DFT results

Calculations on GeSi4 (space group I-4m2) (pressurized to 0.5 GPa) with evGW@r2SCAN yield a calculated direct gap E_g,dir of 1.139 eV.
Calculations on Na3PTe4 (space group I-43m) with HSE (remark: doubtful: it includes the strain energy of another functional's geometry) yield a formation energy per atom of -0.59 eV atom⁻¹.
With GGA-PBEsol, we obtain for BaHgBiH (space group P4/nmm) a formation energy per atom of -0.50 eV atom⁻¹.
Calculations on L12 AuAg3 (space group Pm-3m) with rSCAN yield a formation energy per atom of -0.05 eV atom⁻¹.
Calculations on Ba2N2F (space group C2/c) (+1% biaxial strain in the (001) plane) with r2SCAN+SOC yield a DOS within ~0.2 eV of E_F of 0.375 states/eV per atom.
With vdW-DF-cx, we obtain for SrMg2F6 (space group P-31m) a B_0 of 70 GPa.
Calculations on TiCo2Al2 (space group I4/mmm) with HSE (remark: doubtful: it relaxed to a cell whose proportions differ from the given one's by over 8%) yield a formation energy per atom of -0.42 eV atom⁻¹.
Calculations on BaIrNiCu (space group R3m) with LDA yield a DOS within ~0.2 eV of E_F of 0.728 states/eV per atom and a Fermi velocity averaged over the Fermi surface of 2.368 10⁵ m/s.
With PET-OMat-S (machine-learned potential), we obtain for HfNi2Si2 (space group I4/mmm) (+2% strain applied along the [001] axis) a volume per atom of 13.6 A^3/atom.
With PBEsol+DMFT, we obtain for LaRh2B2C (space group I4/mmm) a largest paramagnetic-state d-shell local moment at long times of 0.057 Bohr magnetons, a maximum equal-time d-shell moment of 1.233 Bohr magnetons and a quasiparticle mass enhancement 1/Z of 1.061.
Calculations on YCu3Zn2 (space group Cmmm) with PET-MAD-S 1.6 (machine-learned potential) yield a volume per atom of 15.3 A^3/atom.
Calculations on SrNiRuSi2 (space group F222) with LDA yield a DOS within ~0.4 eV of E_F of 0.452 states/eV per atom.
Calculations on Y3InO (space group Pm-3m) with HSE12s yield a volume per atom of 21.6 A^3/atom.
Calculations on NaInPbO4 (space group I-4) with SevenNet-l3i5+D3(BJ) (machine-learned potential) yield a formation energy per atom of -1.14 eV atom⁻¹.
Calculations on LuGaTe3 (space group Cmc21) with PET-OMat-S+D3(BJ) (machine-learned potential) yield a shear modulus (VRH average) of 14.95 GPa, a VRH-averaged elastic modulus E of 38.02 GPa and a polycrystalline Poisson's ratio ν (Hill average) of 0.272.
With HSE, we obtain for Be2Zn3Se4Te (space group R3m) (-1% biaxial strain in the (11-20) plane) a calculated energy band gap of 2.54 eV.
Calculations on Ti2MoGa (space group P4/mmm) (in the Ti2MoAl lattice) with SCAN+rVV10 yield a calculated energy band gap of 0.00 eV.
Calculations on HgGa2S2Se2 (space group C2) (pressurized to 2 GPa) with r²SCAN yield a static dielectric constant of 11.5.
Calculations on TiNb2Mo3 (space group Cmm2) ((100) plane strained biaxially by +3.6%, remaining dimensions unchanged) with r²SCAN yield an average distance from each atom to its closest neighbor of 2.768 angstrom, a distance from molybdenum to the closest atom in its first coordination shell of 2.723 angstrom and a maximum first-shell bond length around molybdenum of 3.316 angstrom.
With r2SCAN+SOC, we obtain for KRb3Sr4Bi3As (space group I4mm) a formation energy per atom of -0.87 eV atom⁻¹.
With GGA-PBEsol, we obtain for KCdClBr2 (space group P21/m) a B_0 of 15 GPa.
Calculations on Sr2WO5 (space group C2/c) with LDA yield a B_0 of 113 GPa.
Calculations on PbMgCd2Zn2Se6 (space group Cm) with PET-OMat-S (machine-learned potential) yield a θ_D from the mean sound velocity of 179.1 K.
Calculations on α-Bi2SeO5 with r2SCAN+D3(BJ) (remark: without LO-TO splitting) yield an ω_max(Γ) of 819 cm-1.